DFT results

We ran r2SCAN+rVV10//rev-vdW-DF2 on the SiCl3N(CH3)2* ⟶ SiCl2N(CH3)2* + Cl* dissociation on the mixed Ru/Si-terminated (110) facet of RuSi (CsCl type) (remark: the same calculation in rev-vdW-DF2 missed its lab check) and found that its activation energy from the adsorbed reactant is 0.98 eV and its saddle-point energy with respect to the gaseous reactant is 0.08 eV.
We ran PBEsol on dual cation-doped m-Hf0.5Zr0.5O2 (P21/c) with Gd on 6.25% and Ce on 3.12% of cation sites and charge-compensating vacancies on 1.56% of O sites (stress-free, one quasi-random Zr15Hf14Gd2CeO63 cell) (remark: not checked against measurements) and found that its orientationally averaged ε∞ is 5.13.
When the •C≡Si3 defect near the interface of SiO2 on polar-face 4H-SiC in model 4 (1.0 Å into the 4H-SiC from interface 2, the C face, (000-1), of 4H-SiC against SiO2, Fermi level at the VBM of 4H-SiC, against H2 molecules) is calculated with HISS (remark: one site in one model; not checked against measurements), the defect formation energy from the H-passivated site, charge state +1 is 2.36 eV, the defect formation energy from the H-passivated site, charge state 0 is 2.19 eV and the defect formation energy from the H-passivated site, charge state -1 is 4.29 eV.
We ran HSE06 on r2SCAN geometries on an In atom (neighbours O at 2.02, 2.08, 2.13, 2.25 and 2.30 Å; nearest metal Zn at 2.98 Å; 5.04 Å from the defect) at an O vacancy (charge +1; the missing O was bonded to 1 In, 1 Ga and 1 Zn; nearest metals Ga at 1.9 Å, Zn at 2.3 Å, In at 2.5 Å, Zn at 3.2 Å and In at 3.4 Å) in amorphous InGaZnO4 (remark: not checked against measurements; a learned potential made the glass; it may ionize in a larger cell; this method's Ga and In couplings were 30 to 70% too small in two measured radicals; the isotropic part lacks core polarization; this form is never the stable one in HSE06) and found that its isotropic hyperfine constant A_iso of ¹¹⁵In is 258 MHz, its smallest-magnitude principal value of the ¹¹⁵In hyperfine tensor is 253 MHz, its second-strongest principal hyperfine coupling to the indium-115 nucleus is 253 MHz and its largest-magnitude principal value of the ¹¹⁵In hyperfine tensor is 267 MHz.